Relaxed structures from a DFT study of Ga on Ag's site at the 1/2⟨110⟩ edge dislocation in Ag (Fm-3m)

They can include metastable forms and reference structures, such as a clean host or a free molecule. Learned potentials proposed many of the starting structures, and made any amorphous part.

The defect in the dipole's cell (Ag743Ga), relaxed in PBEsol with the first 500 atoms held:
744
Lattice="44.7243 0 0 0.0742 28.0606 2.4825 0 0 9.93" pbc="T T T"
Ag 2.851 1.278 0.74
Ag 17.828 1.309 0.727
Ag 5.831 1.37 0.713
Ag 8.823 1.406 0.7
Ag 11.834 1.407 0.698
Ag 14.84 1.382 0.706
Ag 26.768 0.944 0.816
Ag 29.738 0.881 0.825
Ag 32.713 0.858 0.827
Ag 35.686 0.871 0.828
Ag 38.652 0.923 0.821
Ag 41.619 1.02 0.801
Ag 23.794 1.052 0.793
Ag 44.594 1.149 0.772
Ag 20.813 1.187 0.76
Ag 2.205 8.219 0.763
Ag 18.615 8.267 0.823
Ag 4.942 8.344 0.886
Ag 15.89 8.344 0.969
Ag 7.666 8.354 1.034
Ag 10.408 8.318 1.119
Ag 13.159 8.323 1.093
Ag 7.291 3.689 1.427
Ag 10.323 3.689 1.405
Ag 13.361 3.683 1.412
Ag 16.388 3.652 1.448
Ag 22.384 3.413 1.539
Ag 1.283 3.509 1.516
Ag 19.396 3.549 1.497
Ag 4.277 3.631 1.471
Ag 36.99 10.206 1.524
Ag 39.812 10.262 1.542
Ag 28.304 3.215 1.581
Ag 31.247 3.175 1.585
Ag 34.188 3.17 1.587
Ag 37.128 3.201 1.586
Ag 25.353 3.294 1.567
Ag 40.073 3.27 1.574
Ag 43.03 3.377 1.551
Ag 42.62 10.367 1.566
Ag 0.684 10.513 1.605
Ag 39.712 17.345 1.584
Ag 3.462 10.659 1.667
Ag 6.243 10.733 1.748
Ag 17.342 10.686 1.708
Ag 42.49 17.479 1.653
Ag 0.55 17.631 1.697
Ag 3.353 17.748 1.724
Ag 6.171 17.817 1.743
Ag 14.646 17.824 1.748
Ag 9.02 10.729 1.817
Ag 11.79 10.718 1.832
Ag 14.562 10.723 1.789
Ag 8.997 17.844 1.758
Ag 11.822 17.844 1.761
Ag 8.808 5.973 2.09
Ag 11.844 5.965 2.076
Ag 14.892 5.957 2.115
Ag 17.975 5.896 2.209
Ag 5.738 5.956 2.161
Ag 41.464 5.625 2.344
Ag 23.972 5.651 2.331
Ag 44.409 5.737 2.311
Ag 21.005 5.773 2.288
Ag 2.676 5.865 2.253
Ag 29.819 5.511 2.363
Ag 32.726 5.492 2.366
Ag 35.631 5.503 2.367
Ag 38.542 5.545 2.361
Ag 26.904 5.562 2.354
Ag 38.371 12.588 2.378
Ag 41.173 12.672 2.41
Ag 43.964 12.809 2.443
Ag 7.437 27.154 2.445
Ag 10.408 27.176 2.444
Ag 13.383 27.163 2.445
Ag 2.026 12.96 2.481
Ag 4.818 13.067 2.527
Ag 40.976 19.775 2.482
Ag 40.269 26.726 2.541
Ag 43.249 26.849 2.509
Ag 1.503 26.981 2.479
Ag 19.326 27.015 2.471
Ag 4.472 27.089 2.455
Ag 16.354 27.112 2.452
Ag 7.614 13.105 2.576
Ag 10.404 13.104 2.605
Ag 13.193 13.098 2.594
Ag 15.985 13.076 2.55
Ag 43.745 19.926 2.555
Ag 1.839 20.052 2.575
Ag 4.688 20.14 2.578
Ag 7.549 20.188 2.581
Ag 10.413 20.203 2.584
Ag 13.275 20.193 2.583
Ag 34.289 26.625 2.573
Ag 37.287 26.649 2.564
Ag 1.36 1.215 3.238
Ag 4.34 1.331 3.207
Ag 19.32 1.252 3.226
Ag 7.325 1.394 3.187
Ag 10.328 1.41 3.181
Ag 13.339 1.399 3.183
Ag 16.335 1.353 3.197
Ag 34.17 7.833 3.171
Ag 37.033 7.854 3.174
Ag 39.893 7.911 3.177
Ag 42.737 8.008 3.181
Ag 0.821 8.142 3.21
Ag 39.749 14.986 3.238
Ag 28.253 0.907 3.305
Ag 31.225 0.865 3.309
Ag 34.2 0.86 3.31
Ag 37.169 0.891 3.308
Ag 25.282 0.993 3.289
Ag 40.134 0.966 3.295
Ag 22.304 1.118 3.26
Ag 43.105 1.082 3.269
Ag 19.987 8.192 3.252
Ag 3.578 8.291 3.299
Ag 42.539 15.107 3.282
Ag 0.601 15.26 3.319
Ag 17.251 8.322 3.375
Ag 6.304 8.363 3.445
Ag 3.395 15.386 3.351
Ag 6.198 15.457 3.383
Ag 9.004 15.478 3.409
Ag 11.808 15.476 3.415
Ag 14.612 15.46 3.395
Ag 0.195 22.325 3.434
Ag 3.134 22.431 3.405
Ag 6.052 22.502 3.391
Ag 8.961 22.537 3.387
Ag 11.866 22.54 3.388
Ag 14.774 22.515 3.392
Ag 14.527 8.338 3.522
Ag 41.941 22.197 3.485
Ag 9.034 8.334 3.572
Ag 11.785 8.315 3.603
Ag 38.895 22.092 3.571
Ag 5.781 3.67 3.93
Ag 8.806 3.692 3.894
Ag 11.843 3.686 3.887
Ag 14.876 3.675 3.91
Ag 23.871 3.349 4.037
Ag 41.549 3.32 4.047
Ag 44.516 3.442 4.017
Ag 20.892 3.481 4.002
Ag 2.778 3.575 3.977
Ag 17.894 3.609 3.955
Ag 38.402 10.228 4.015
Ag 41.218 10.309 4.035
Ag 26.83 3.249 4.058
Ag 29.776 3.19 4.066
Ag 32.718 3.168 4.068
Ag 35.658 3.181 4.069
Ag 38.599 3.23 4.064
Ag 44.016 10.436 4.065
Ag 2.073 10.59 4.115
Ag 41.101 17.405 4.104
Ag 4.852 10.708 4.189
Ag 15.952 10.715 4.233
Ag 43.88 17.557 4.16
Ag 1.949 17.695 4.195
Ag 4.76 17.789 4.216
Ag 7.584 17.835 4.234
Ag 10.41 17.846 4.244
Ag 13.234 17.837 4.239
Ag 43.327 24.556 4.23
Ag 1.575 24.684 4.197
Ag 4.529 24.784 4.176
Ag 7.472 24.844 4.168
Ag 16.298 24.805 4.175
Ag 10.412 24.866 4.168
Ag 13.353 24.854 4.169
Ag 7.633 10.738 4.27
Ag 10.406 10.721 4.314
Ag 13.175 10.72 4.3
Ag 37.328 24.352 4.319
Ag 40.337 24.427 4.273
Ag 16.433 5.937 4.64
Ag 7.278 5.972 4.6
Ag 10.327 5.968 4.559
Ag 13.363 5.963 4.571
Ag 19.499 5.839 4.736
Ag 4.199 5.92 4.693
Ag 28.363 5.532 4.842
Ag 31.273 5.498 4.847
Ag 34.178 5.494 4.849
Ag 37.086 5.52 4.848
Ag 25.441 5.602 4.827
Ag 40.001 5.581 4.837
Ag 22.495 5.708 4.795
Ag 42.932 5.678 4.812
Ag 1.173 5.801 4.769
Ag 39.773 12.623 4.877
Ag 42.57 12.736 4.909
Ag 0.633 12.886 4.944
Ag 39.609 19.711 4.902
Ag 2.988 27.04 4.948
Ag 5.954 27.127 4.931
Ag 14.869 27.143 4.93
Ag 17.839 27.069 4.942
Ag 8.922 27.17 4.926
Ag 11.896 27.174 4.927
Ag 3.421 13.022 4.986
Ag 6.216 13.094 5.035
Ag 42.354 19.851 5.01
Ag 38.779 26.68 5.037
Ag 41.759 26.784 5.008
Ag 44.739 26.916 4.976
Ag 20.815 26.952 4.968
Ag 9.01 13.107 5.078
Ag 11.798 13.101 5.087
Ag 14.588 13.092 5.058
Ag 0.425 19.994 5.052
Ag 3.261 20.101 5.06
Ag 6.118 20.168 5.062
Ag 8.981 20.199 5.065
Ag 11.844 20.201 5.067
Ag 14.705 20.178 5.064
Ag 35.791 26.632 5.053
Ag 44.594 1.149 5.736
Ag 20.813 1.187 5.725
Ag 2.851 1.278 5.705
Ag 17.828 1.309 5.692
Ag 5.831 1.37 5.678
Ag 8.823 1.406 5.665
Ag 11.834 1.407 5.663
Ag 14.84 1.382 5.671
Ag 35.602 7.84 5.655
Ag 38.464 7.878 5.658
Ag 41.318 7.954 5.66
Ag 44.147 8.07 5.673
Ag 2.206 8.219 5.728
Ag 41.145 15.039 5.744
Ag 26.768 0.944 5.781
Ag 29.738 0.881 5.79
Ag 32.713 0.858 5.792
Ag 35.686 0.87 5.793
Ag 38.651 0.923 5.786
Ag 41.619 1.02 5.766
Ag 23.794 1.052 5.758
Ag 18.615 8.267 5.788
Ag 43.932 15.184 5.784
Ag 1.997 15.329 5.818
Ag 4.796 15.429 5.849
Ag 4.942 8.344 5.851
Ag 15.89 8.344 5.934
Ag 7.601 15.472 5.88
Ag 10.407 15.479 5.898
Ag 13.21 15.471 5.89
Ag 43.437 22.262 5.939
Ag 1.668 22.382 5.9
Ag 4.594 22.471 5.879
Ag 7.507 22.523 5.871
Ag 10.414 22.542 5.87
Ag 13.32 22.531 5.872
Ag 16.231 22.489 5.879
Ag 7.666 8.354 5.999
Ag 40.428 22.137 6.005
Ag 10.408 8.318 6.084
Ag 13.159 8.323 6.058
Ag 4.277 3.631 6.436
Ag 7.291 3.689 6.392
Ag 10.324 3.689 6.37
Ag 13.361 3.683 6.378
Ag 16.388 3.652 6.413
Ag 28.304 3.215 6.546
Ag 25.353 3.294 6.532
Ag 40.073 3.27 6.54
Ag 22.384 3.413 6.504
Ag 43.03 3.377 6.516
Ag 1.283 3.509 6.481
Ag 19.396 3.549 6.462
Ag 36.99 10.206 6.489
Ag 39.812 10.262 6.507
Ag 42.62 10.367 6.531
Ag 39.712 17.345 6.549
Ag 31.247 3.175 6.55
Ag 34.188 3.17 6.552
Ag 37.128 3.201 6.55
Ag 0.684 10.512 6.57
Ag 3.462 10.659 6.632
Ag 42.49 17.479 6.618
Ag 8.942 24.859 6.65
Ag 6.243 10.733 6.713
Ag 17.343 10.687 6.673
Ag 0.55 17.631 6.662
Ag 3.353 17.748 6.689
Ag 6.171 17.817 6.708
Ag 8.997 17.844 6.723
Ag 11.822 17.844 6.725
Ag 14.646 17.824 6.713
Ag 41.834 24.489 6.733
Ag 0.092 24.622 6.695
Ag 3.054 24.738 6.667
Ag 6.001 24.819 6.653
Ag 14.825 24.834 6.654
Ag 17.773 24.765 6.664
Ag 11.883 24.864 6.651
Ag 9.02 10.73 6.781
Ag 11.79 10.718 6.797
Ag 14.563 10.723 6.754
Ag 38.835 24.379 6.779
Ag 11.843 5.965 7.041
Ag 5.738 5.956 7.126
Ag 8.807 5.973 7.055
Ag 14.893 5.957 7.08
Ag 2.676 5.865 7.218
Ag 17.974 5.896 7.174
Ag 29.819 5.511 7.328
Ag 32.726 5.492 7.331
Ag 35.631 5.503 7.332
Ag 38.542 5.546 7.326
Ag 26.904 5.562 7.319
Ag 41.464 5.625 7.309
Ag 23.972 5.651 7.296
Ag 44.409 5.737 7.276
Ag 21.005 5.773 7.252
Ag 38.371 12.589 7.343
Ag 41.173 12.673 7.375
Ag 43.964 12.809 7.408
Ag 2.026 12.96 7.446
Ag 40.976 19.775 7.447
Ag 1.503 26.981 7.444
Ag 19.326 27.015 7.436
Ag 4.472 27.089 7.42
Ag 16.354 27.112 7.416
Ag 7.437 27.154 7.41
Ag 10.408 27.176 7.409
Ag 13.383 27.163 7.411
Ag 4.818 13.067 7.492
Ag 7.614 13.105 7.541
Ag 15.985 13.076 7.515
Ag 43.745 19.926 7.52
Ag 1.839 20.052 7.54
Ag 4.688 20.14 7.543
Ag 7.549 20.188 7.546
Ag 10.413 20.203 7.549
Ag 13.275 20.193 7.548
Ag 34.289 26.625 7.538
Ag 37.287 26.649 7.529
Ag 40.269 26.726 7.506
Ag 43.249 26.849 7.474
Ag 10.404 13.104 7.57
Ag 13.192 13.098 7.559
Ag 10.327 1.41 8.146
Ag 13.339 1.398 8.148
Ag 34.17 7.833 8.136
Ag 37.033 7.854 8.139
Ag 39.893 7.911 8.141
Ag 42.737 8.008 8.146
Ag 22.304 1.118 8.225
Ag 43.105 1.082 8.234
Ag 1.36 1.215 8.203
Ag 4.34 1.331 8.172
Ag 19.32 1.252 8.191
Ag 7.325 1.394 8.152
Ag 16.335 1.353 8.162
Ag 0.821 8.142 8.175
Ag 19.987 8.192 8.217
Ag 39.749 14.986 8.203
Ag 42.539 15.107 8.247
Ag 28.253 0.907 8.27
Ag 31.225 0.865 8.274
Ag 34.2 0.86 8.275
Ag 37.169 0.891 8.273
Ag 25.282 0.993 8.254
Ag 40.134 0.966 8.26
Ag 3.578 8.291 8.264
Ag 17.251 8.322 8.34
Ag 0.601 15.26 8.284
Ag 3.395 15.386 8.316
Ag 6.198 15.457 8.348
Ag 6.304 8.363 8.41
Ag 9.004 15.478 8.374
Ag 11.808 15.476 8.38
Ag 14.612 15.46 8.36
Ag 41.941 22.198 8.45
Ag 0.196 22.325 8.399
Ag 3.134 22.43 8.37
Ag 6.052 22.502 8.356
Ag 8.961 22.537 8.352
Ag 11.866 22.54 8.353
Ag 14.774 22.515 8.357
Ag 9.034 8.333 8.537
Ag 14.527 8.338 8.487
Ag 38.895 22.092 8.536
Ag 11.785 8.315 8.568
Ag 2.778 3.575 8.942
Ag 17.894 3.609 8.92
Ag 5.782 3.67 8.895
Ag 8.805 3.692 8.86
Ag 11.843 3.686 8.852
Ag 14.877 3.675 8.874
Ag 26.83 3.249 9.023
Ag 29.776 3.19 9.031
Ag 32.718 3.168 9.033
Ag 35.658 3.181 9.034
Ag 38.599 3.23 9.029
Ag 23.871 3.349 9.002
Ag 41.55 3.319 9.012
Ag 44.516 3.442 8.982
Ag 20.893 3.481 8.967
Ag 38.402 10.228 8.98
Ag 41.218 10.309 9
Ag 44.016 10.436 9.03
Ag 2.073 10.59 9.08
Ag 41.101 17.405 9.068
Ag 43.88 17.557 9.124
Ag 4.529 24.783 9.141
Ag 7.472 24.844 9.133
Ag 16.298 24.805 9.14
Ag 10.413 24.866 9.133
Ag 13.353 24.854 9.134
Ag 4.852 10.708 9.154
Ag 7.633 10.737 9.235
Ag 15.952 10.715 9.198
Ag 1.949 17.695 9.159
Ag 4.761 17.789 9.18
Ag 7.584 17.835 9.198
Ag 10.41 17.847 9.208
Ag 13.234 17.837 9.203
Ag 40.337 24.427 9.238
Ag 43.327 24.556 9.195
Ag 1.575 24.684 9.162
Ag 10.405 10.721 9.279
Ag 13.175 10.721 9.265
Ag 37.328 24.352 9.284
Ag 10.328 5.968 9.524
Ag 13.363 5.963 9.535
Ag 16.434 5.937 9.606
Ag 7.278 5.973 9.566
Ag 1.173 5.801 9.734
Ag 19.5 5.839 9.701
Ag 4.199 5.92 9.658
Ag 28.363 5.532 9.807
Ag 31.273 5.498 9.812
Ag 34.178 5.494 9.814
Ag 37.086 5.52 9.813
Ag 25.441 5.602 9.792
Ag 40.001 5.581 9.802
Ag 22.495 5.708 9.76
Ag 42.932 5.678 9.777
Ag 39.773 12.623 9.842
Ag 42.57 12.736 9.874
Ag 0.633 12.886 9.909
Ag 39.609 19.711 9.866
Ag 44.739 26.916 9.94
Ag 2.988 27.04 9.912
Ag 20.815 26.952 9.932
Ag 5.954 27.127 9.895
Ag 14.869 27.143 9.894
Ag 17.839 27.069 9.906
Ag 8.921 27.17 9.89
Ag 11.896 27.174 9.892
Ag 3.421 13.022 9.951
Ag 6.216 13.094 10
Ag 9.01 13.106 10.043
Ag 14.588 13.092 10.023
Ag 42.354 19.851 9.974
Ag 0.425 19.994 10.016
Ag 3.261 20.101 10.024
Ag 6.118 20.168 10.026
Ag 8.981 20.199 10.029
Ag 11.844 20.201 10.031
Ag 14.705 20.178 10.028
Ag 35.791 26.632 10.017
Ag 38.779 26.68 10.001
Ag 41.759 26.784 9.972
Ag 11.798 13.101 10.052
Ag 35.602 7.84 10.62
Ag 38.464 7.878 10.623
Ag 41.318 7.954 10.625
Ag 44.147 8.07 10.638
Ag 41.145 15.039 10.708
Ag 43.932 15.184 10.748
Ag 1.997 15.329 10.782
Ag 4.796 15.429 10.813
Ag 7.601 15.472 10.844
Ag 4.595 22.471 10.843
Ag 7.507 22.523 10.835
Ag 10.414 22.542 10.834
Ag 13.32 22.531 10.836
Ag 16.231 22.489 10.843
Ag 10.406 15.479 10.862
Ag 13.21 15.471 10.854
Ag 43.437 22.262 10.903
Ag 1.668 22.382 10.864
Ag 40.428 22.137 10.969
Ag 3.054 24.739 11.631
Ag 6.002 24.819 11.617
Ag 14.825 24.834 11.618
Ag 17.773 24.765 11.628
Ag 8.943 24.859 11.614
Ag 11.883 24.864 11.615
Ag 38.835 24.379 11.743
Ag 41.834 24.489 11.697
Ag 0.092 24.622 11.659
Ag 21.371 8.113 0.734
Ag 28.516 10.223 1.527
Ag 31.339 10.194 1.512
Ag 34.164 10.189 1.511
Ag 25.703 10.29 1.552
Ag 22.904 10.405 1.585
Ag 20.121 10.562 1.635
Ag 25.833 17.37 1.584
Ag 23.059 17.513 1.652
Ag 20.272 17.664 1.696
Ag 17.466 17.769 1.725
Ag 32.771 19.719 2.146
Ag 30.02 19.702 2.199
Ag 35.519 19.69 2.205
Ag 32.76 12.557 2.336
Ag 35.565 12.559 2.348
Ag 27.294 19.705 2.344
Ag 38.246 19.675 2.345
Ag 27.154 12.612 2.385
Ag 29.957 12.568 2.352
Ag 24.356 12.703 2.424
Ag 21.568 12.853 2.458
Ag 18.779 12.996 2.499
Ag 24.568 19.801 2.479
Ag 25.291 26.753 2.535
Ag 22.308 26.883 2.501
Ag 21.799 19.959 2.551
Ag 18.983 20.079 2.573
Ag 16.134 20.155 2.579
Ag 31.276 26.63 2.571
Ag 28.277 26.665 2.561
Ag 34.161 14.93 3.149
Ag 31.307 7.837 3.17
Ag 25.596 7.934 3.179
Ag 28.447 7.868 3.173
Ag 22.768 8.042 3.196
Ag 31.373 14.936 3.153
Ag 36.953 14.932 3.186
Ag 25.787 15.013 3.242
Ag 28.581 14.954 3.185
Ag 22.998 15.146 3.291
Ag 20.211 15.297 3.324
Ag 17.415 15.407 3.36
Ag 20.632 22.358 3.432
Ag 17.693 22.455 3.404
Ag 23.615 22.228 3.481
Ag 26.662 22.118 3.573
Ag 29.737 22.071 3.653
Ag 32.779 22.069 3.677
Ag 35.819 22.059 3.653
Ag 29.995 17.314 3.938
Ag 32.767 17.316 3.917
Ag 35.54 17.3 3.948
Ag 27.108 10.249 4.022
Ag 29.927 10.204 4.001
Ag 32.751 10.189 3.992
Ag 35.578 10.194 3.999
Ag 27.221 17.332 4.024
Ag 38.32 17.309 4.024
Ag 24.301 10.34 4.051
Ag 21.511 10.483 4.09
Ag 24.446 17.435 4.112
Ag 18.733 10.634 4.151
Ag 21.666 17.592 4.16
Ag 18.87 17.723 4.195
Ag 16.057 17.802 4.22
Ag 22.228 24.588 4.224
Ag 19.253 24.715 4.192
Ag 31.261 24.349 4.345
Ag 34.3 24.343 4.347
Ag 28.233 24.369 4.318
Ag 25.221 24.456 4.269
Ag 31.394 19.717 4.64
Ag 34.147 19.709 4.645
Ag 28.657 19.689 4.747
Ag 28.556 12.585 4.848
Ag 31.359 12.562 4.823
Ag 34.163 12.555 4.821
Ag 36.968 12.568 4.845
Ag 36.885 19.672 4.752
Ag 25.754 12.65 4.886
Ag 22.962 12.777 4.923
Ag 25.935 19.736 4.9
Ag 20.174 12.929 4.96
Ag 17.383 13.046 5.007
Ag 23.19 19.883 5.004
Ag 20.397 20.025 5.049
Ag 26.784 26.702 5.034
Ag 23.799 26.816 5.001
Ag 17.561 20.123 5.059
Ag 29.774 26.643 5.051
Ag 32.783 26.625 5.055
Ag 29.977 14.941 5.648
Ag 32.767 14.932 5.627
Ag 35.556 14.927 5.647
Ag 29.876 7.849 5.654
Ag 32.738 7.832 5.652
Ag 27.019 7.896 5.659
Ag 24.178 7.983 5.668
Ag 21.371 8.114 5.699
Ag 27.186 14.967 5.693
Ag 38.352 14.95 5.695
Ag 24.395 15.074 5.752
Ag 21.606 15.224 5.79
Ag 18.815 15.36 5.825
Ag 16.014 15.44 5.86
Ag 22.117 22.295 5.936
Ag 19.158 22.411 5.898
Ag 25.128 22.169 6.004
Ag 28.206 22.083 6.103
Ag 37.354 22.066 6.1
Ag 31.265 22.073 6.153
Ag 34.296 22.063 6.155
Ag 31.38 17.317 6.407
Ag 34.152 17.309 6.408
Ag 28.516 10.225 6.494
Ag 31.339 10.195 6.477
Ag 34.164 10.189 6.476
Ag 25.703 10.291 6.519
Ag 28.61 17.315 6.465
Ag 36.929 17.296 6.466
Ag 22.904 10.408 6.551
Ag 20.122 10.563 6.6
Ag 25.847 17.372 6.571
Ag 23.062 17.514 6.622
Ag 20.273 17.664 6.662
Ag 17.466 17.769 6.692
Ag 23.722 24.521 6.728
Ag 20.738 24.656 6.689
Ag 32.782 24.347 6.833
Ag 35.817 24.341 6.818
Ag 26.725 24.401 6.778
Ag 29.744 24.354 6.818
Ag 32.771 19.718 7.112
Ag 30.026 19.712 7.16
Ag 35.52 19.69 7.17
Ag 29.955 12.573 7.317
Ag 32.759 12.559 7.301
Ag 35.564 12.558 7.313
Ag 27.296 19.695 7.305
Ag 38.246 19.675 7.31
Ag 27.154 12.616 7.353
Ag 24.359 12.712 7.388
Ag 21.568 12.855 7.423
Ag 24.564 19.815 7.44
Ag 18.78 12.997 7.464
Ag 21.8 19.959 7.517
Ag 18.983 20.08 7.538
Ag 16.135 20.155 7.544
Ag 31.276 26.63 7.537
Ag 28.277 26.667 7.526
Ag 25.292 26.754 7.501
Ag 22.307 26.883 7.467
Ag 31.307 7.838 8.135
Ag 25.595 7.933 8.144
Ag 28.447 7.868 8.138
Ag 31.368 14.939 8.115
Ag 34.158 14.93 8.115
Ag 22.769 8.043 8.161
Ag 36.952 14.933 8.151
Ag 25.796 15.027 8.215
Ag 28.576 14.961 8.158
Ag 23.003 15.147 8.254
Ag 20.214 15.298 8.29
Ag 17.416 15.407 8.324
Ag 23.612 22.232 8.449
Ag 20.632 22.357 8.397
Ag 17.693 22.455 8.369
Ag 26.661 22.111 8.536
Ag 29.737 22.07 8.62
Ag 32.778 22.067 8.643
Ag 35.819 22.06 8.618
Ag 29.966 17.314 8.911
Ag 32.756 17.316 8.882
Ag 35.536 17.299 8.913
Ag 27.108 10.248 8.987
Ag 29.927 10.205 8.966
Ag 32.752 10.189 8.956
Ag 35.577 10.194 8.964
Ag 24.302 10.343 9.015
Ga 27.226 17.328 8.989
Ag 38.319 17.309 8.989
Ag 21.51 10.482 9.055
Ag 18.733 10.634 9.116
Ag 24.48 17.431 9.068
Ag 21.679 17.592 9.124
Ag 18.875 17.723 9.159
Ag 16.058 17.801 9.185
Ag 25.223 24.454 9.234
Ag 22.226 24.59 9.19
Ag 19.253 24.715 9.157
Ag 31.261 24.348 9.311
Ag 34.3 24.342 9.312
Ag 28.231 24.37 9.281
Ag 31.391 19.713 9.607
Ag 34.145 19.708 9.609
Ag 28.652 19.681 9.707
Ag 36.884 19.672 9.717
Ag 28.554 12.588 9.814
Ag 31.359 12.56 9.787
Ag 34.162 12.556 9.786
Ag 36.968 12.568 9.809
Ag 25.755 12.655 9.851
Ag 22.96 12.773 9.886
Ag 20.174 12.93 9.925
Ag 25.939 19.722 9.858
Ag 17.383 13.045 9.971
Ag 23.196 19.881 9.971
Ag 20.4 20.024 10.013
Ag 17.562 20.122 10.024
Ag 29.774 26.643 10.016
Ag 32.783 26.624 10.02
Ag 26.783 26.703 9.999
Ag 23.8 26.815 9.967
Ag 29.876 7.849 10.619
Ag 32.738 7.833 10.617
Ag 27.019 7.894 10.623
Ag 24.178 7.982 10.632
Ag 29.983 14.933 10.618
Ag 32.767 14.933 10.591
Ag 35.556 14.928 10.611
Ag 27.184 14.979 10.662
Ag 38.351 14.95 10.659
Ag 24.385 15.064 10.72
Ag 21.604 15.224 10.754
Ag 16.014 15.44 10.825
Ag 18.813 15.36 10.789
Ag 22.116 22.293 10.901
Ag 19.159 22.41 10.863
Ag 25.132 22.158 10.967
Ag 28.203 22.081 11.061
Ag 31.262 22.069 11.12
Ag 34.296 22.063 11.119
Ag 37.354 22.066 11.065
Ag 28.596 17.317 11.406
Ag 31.378 17.316 11.368
Ag 34.151 17.31 11.372
Ag 36.929 17.296 11.429
Ag 26.724 24.399 11.741
Ag 23.724 24.517 11.692
Ag 20.738 24.655 11.654
Ag 32.78 24.346 11.797
Ag 35.816 24.341 11.783
Ag 29.743 24.352 11.782
